Computed values

molybdenum (Im-3m), Si_Mo + H_i defect complex, supercell with 108 lattice sites
functional: PBEsol on rescaled r2SCAN geometries
remark: not checked against measurements
binding energy of the lowest-energy configuration found (positive = attractive): 0.043 eV